Simulation summary

formula  symmetry  system  method  energy relative to the unstrained cell [meV/atom]  mean in-plane stress, positive in tension [GPa]
AlGaHfMoO8  Cm, monoclinic  under biaxial strain of +2.4% in the (010) plane, other dimensions fixed  PBEsol  15.47  8.171